Calculated properties

Calculations on Si at an interstitial site (Si_i) in gallium arsenide with HSE (remark: a lower state may be missing; the guest may have taken a host atom's site; this method missed its lab check) yield a lower limit of the stable charge states of 0.00 e.
Calculations on interstitial Cr in Si2ON2 (Cmc21) with DD-RSH-CAM (remark: a lower state may be missing; this method missed its lab check) yield a lower limit of the stable charge states of -3 e.